At the r²SCAN on r²SCAN+rVV10 geometries level, a surface Cu atom (bonded to O, and to N of the adsorbate; 0.3 Å below the adsorbate-free surface's top heavy atom) beside intact adsorbed SiMe3(NMe2) on bare (111) face of Cu<sub>2</sub>O (at a coverage of 0.81/nm²) (remark: another termination may be more stable; the surface is metastable, as it has a lower form) shows a ground-state Bader charge of Cu of 0.53 e and a final-state Bader charge of Cu, including the core-hole charge of 1.10 e.
According to r²SCAN on r²SCAN+rVV10 geometries, a surface Cu atom (bonded to 9 Cu, and to C of the adsorbate; 0.1 Å above the adsorbate-free surface's top heavy atom; one of 6 alike) beside the adsorbed product of the step W(CO)5* → W(CO)4* + CO* (earlier: W(CO)6 dissociates at its bond to CO) on adsorbate-free Cu(111) (at a coverage of 1.14/nm²) (remark: the product may have lower forms) has a ground-state Bader charge of Cu of 0.11 e, a final-state Bader charge of Cu, including the core-hole charge of 0.57 e and a spread of initial-state Cu 2p3/2 binding-energy shifts over like sites (maximum minus minimum) of 0.12 eV.